At the GGA-PBEsol level, α′-Ag3In (space group Pm-3m) shows a density of states within about 0.2 eV of the Fermi level of 0.295 states/eV per atom and a mean Fermi velocity of 12.23 10⁵ m/s.
According to revPBE, Li$_2$CdSn (space group No. 225) has a volume of 19.8 Å³/atom.
According to GGA-PBEsol, MgZn$_2$O$_3$ (space group No. 186) has a volume of 11.9 Å³/atom.
According to GGA-PBEsol, high quartz (SiO$_2$) (+3% biaxial strain in the (10-10) plane) has an electron effective mass of 0.52 m_e. When SiO2 (amorphous) is measured, the electron mass is 0.5 m_e (film, tunnelling effective mass, thermally grown thin oxide, Fowler-Nordheim tunnelling).